According to DD-RSH-CAM, Cs4TlI4Cl (I4) has a calculated E_g of 6.1 eV.

According to PBEsol, hexagonal AlCOSc (#186) (remark: without LO-TO splitting) has a highest optical phonon frequency at Γ of 806 cm^-1.

At the PBEsol level, tetragonal CuNi2Y3 (#123) shows a mean density of states in a window of roughly ±0.2 eV centred on E_F of 0.698 states/eV per atom, a G_H of 37.63 GPa, a polycrystalline Young's modulus (Hill) of 98.81 GPa, a second-order elastic constant C11 of 141.7 GPa, a second-order elastic constant C12 of 65.46 GPa and a second-order elastic constant C13 of 57.84 GPa.

According to AM05, tetragonal MgNa2Se4Sn (#82) (at 2 GPa) has an atomic volume of 27 Å³/atom.

According to LDA, rhombohedral ordered Cs0.5Rb0.5SnBr3 (#155) (remark: doubtful: the cell and its end members may not have kept one structure) has a mixing enthalpy with respect to R-3c CsSnBr3 and R-3c RbSnBr3 of 1.204 meV atom⁻¹.

At the AM05 level, orthorhombic Ga3Hf2Rh6Zr (#71) (remark: doubtful: it includes the strain energy of another functional's geometry) shows a mixing enthalpy with respect to I4/mmm HfRh2Ga and I4/mmm ZrRh2Ga of -0.184 meV atom⁻¹.

According to r2SCAN, trigonal Ba3NbO9Sn2 (#164) has an atomic volume of 15 Å³/atom.

At the PBEsol level, tetragonal CuPt2Si (#123) shows an elastic-constant Debye temperature T_D of 242.8 K.